{"formula": "monoclinic Ag2Ga2TeSe3", "sg": "#5", "xc": "r2SCAN meta-GGA", "formation energy per atom [eV atom⁻¹]": -0.48}
{"formula": "Cs6K7", "sg": "P63/mmc", "xc": "r2SCAN+rVV10", "magnetic moment per atom [Bohr magnetons per atom]": 0.00}
{"formula": "Ca7MgV8O16", "sg": "C2/m", "xc": "HSE06 hybrid DFT", "magnetic moment per atom [Bohr magnetons per atom]": 0.00}
{"formula": "Eu2Te5", "sg": "Cmcm", "xc": "r2SCAN+rVV10", "volume [A^3/atom]": 31.1}
{"formula": "Ag4TeS5", "sg": "Cm", "xc": "r2SCAN+rVV10", "magnetic moment per atom [Bohr magnetons per atom]": 0.00}
{"formula": "trigonal Zr2O", "sg": "#162", "case": "(2-1-11) facet", "xc": "r2SCAN meta-GGA", "work function φ [eV]": 3.65}
{"formula": "monoclinic SrCu3Si2", "sg": "#12", "xc": "r2SCAN meta-GGA", "volume [A^3/atom]": 16.7}
{"formula": "tetragonal In2AlP3", "sg": "#119", "xc": "HSE06 with spin-orbit coupling where it matters, at 300 K", "hole density-of-states effective mass (HSE06) [mₑ]": 0.55}
{"formula": "tetragonal GeSiO4", "sg": "#82", "xc": "r2SCAN meta-GGA", "formation energy per atom [eV atom⁻¹]": -2.35}
{"formula": "tetragonal BiSc2O2", "sg": "#139", "case": "(103) facet", "xc": "r2SCAN meta-GGA", "surface energy per unit area [J/m2]": 0.81}
{"formula": "LaThN2", "sg": "R-3m", "case": "neutral N vacancy", "xc": "r2SCAN meta-GGA", "vacancy-induced Δμ_tot [Bohr magnetons]": 0.00}
{"formula": "triclinic MgZr(PO4)2·4H2O", "sg": "#2", "xc": "r2SCAN+rVV10", "formation energy per atom [eV atom⁻¹]": -2.05}
{"formula": "rhombohedral Pd2Se3", "sg": "#166", "case": "(0001) facet", "xc": "r2SCAN+rVV10", "work function φ [eV]": 5.46}
{"formula": "ternesite (calcium sulfosilicate)", "xc": "an estimate of Ce³⁺'s light (r2SCAN+U ΔSCF and a learned potential's force constants)", "estimated Stokes shift of the Ce³⁺ emission [eV]": 0.32, "estimated bandwidth of each component of the Ce³⁺ emission doublet at 300 K [meV]": 229}
{"formula": "Mo3N2", "sg": "Fddd", "xc": "r2SCAN+rVV10", "mean surface energy of the equilibrium morphology [J/m2]": 2.40, "proportion of the equilibrium particle surface occupied by the dominant facet type [%]": 44, "flatness of the Wulff polyhedron": 1.2, "elongation of the equilibrium crystal habit": 1.08, "sphericity Ψ of the equilibrium particle shape": 0.91, "ΔEf (5 nm particle) [eV atom⁻¹]": -0.224}
{"formula": "orthorhombic CaPd3Si2", "sg": "#74", "xc": "r2SCAN meta-GGA", "D_calc [g/cm^3]": 6.87, "atomisation energy per atom [eV atom⁻¹]": 4.77, "DOS at the Fermi level [per eV per atom]": 0.354}
{"formula": "tetragonal strontium nickel molybdate", "sg": "#87", "xc": "r2SCAN+U+rVV10, without spin-orbit coupling, over all directions", "conduction-band effective mass [mₑ]": 3.01}
{"formula": "monoclinic Zr6Sb2N", "sg": "#12", "xc": "GGA-PBEsol", "mean surface energy of the equilibrium morphology [J/m2]": 1.659, "proportion of the equilibrium particle surface occupied by the dominant facet type [%]": 30, "flatness of the Wulff polyhedron": 1, "elongation of the equilibrium crystal habit": 1.12, "sphericity Ψ of the equilibrium particle shape": 0.95, "ΔEf (5 nm particle) [eV atom⁻¹]": -0.642}
{"formula": "TiTa3Nb2", "sg": "Cmmm", "xc": "GGA-PBEsol", "D_calc [g/cm^3]": 12.36, "signed distance to the hull of all other phases (positive above) [meV/atom]": 35, "DOS at the Fermi level [per eV per atom]": 1.64}
{"formula": "tetragonal Sc4CuAg2", "sg": "#139", "xc": "r2SCAN meta-GGA", "D_calc [g/cm^3]": 5.51, "signed distance to the hull of all other phases (positive above) [meV/atom]": 22, "atomisation energy per atom [eV atom⁻¹]": 3.90, "DOS at the Fermi level [per eV per atom]": 0.70}
{"formula": "triclinic NiGa3(NO2)4(NO3)16", "sg": "#1", "xc": "r2SCAN+rVV10", "D_calc [g/cm^3]": 2.47, "signed distance to the hull of all other phases (positive above) [meV/atom]": 10, "atomisation energy per atom [eV atom⁻¹]": 3.79}
{"formula": "rhombohedral scandium oxide", "sg": "#167", "case": "cobalt at an interstitial site", "xc": "the study of a defect (r2SCAN, against HSE06's band edges)", "E_form (mid-gap Fermi level, growth conditions favoring the defect) [eV]": 2.09, "formation energy of the interstitial with the Fermi level at midgap, referenced to the pure element [eV]": 2.09}
{"formula": "hexagonal Sr3(BO3)P", "sg": "#194", "xc": "HSE06 hybrid DFT", "calculated Eg [eV]": 2.91}
{"formula": "RbAlW2O8", "sg": "P-3m1", "case": "neutral Al vacancy", "xc": "r2SCAN+U", "vacancy-induced Δμ_tot [Bohr magnetons]": 1}
{"formula": "delta′-dititanium nitride", "sg": "#141", "case": "(100) facet", "xc": "r2SCAN meta-GGA", "remark": "on (100), with the saddle 0.43 eV below the gas", "Ea(NH3(g) dissociative adsorption, r2SCAN) [eV]": 0.00}
{"formula": "cubic Rh2TaGa", "sg": "#225", "case": "(331) facet", "xc": "r2SCAN meta-GGA", "surface energy per unit area [J/m2]": 1.67}
{"formula": "tetragonal Al2GeTe", "sg": "#122", "xc": "HSE06 hybrid DFT", "hole Fermi surface complexity factor (HSE06)": 0.8, "hole mass mh along the lowest-mass direction with the HSE06 hybrid functional [mₑ]": 0.40, "maximum effective mass of holes over all directions with the HSE06 hybrid functional [mₑ]": 0.59, "HSE06 minimum direct VB1–VB2 splitting near the VBM [eV]": 0.08, "assured valence-band Fermi surface complexity factor Nv*K* from HSE06": 0.8, "assured HSE06 hole DOS effective mass [mₑ]": 0.39}
{"formula": "triclinic PbPt7(SO4)8", "sg": "#2", "xc": "HSE06 hybrid DFT", "formation energy per atom [eV atom⁻¹]": -1.01}
{"formula": "orthorhombic Pb7In16HfO40", "sg": "#42", "xc": "r2SCAN meta-GGA", "magnetic moment per atom [Bohr magnetons per atom]": 0.00}
{"formula": "orthorhombic BaCaV2O7", "sg": "#62", "xc": "r2SCAN+U", "calculated Eg [eV]": 3.66}
{"formula": "Ba2InO3Cl", "sg": "P4/nmm", "xc": "HSE06 hybrid DFT", "calculated Eg [eV]": 3.40}
{"formula": "tetragonal yttrium tetraboride", "sg": "#127", "case": "(221) facet", "xc": "r2SCAN+rVV10", "surface energy per unit area [J/m2]": 2.22}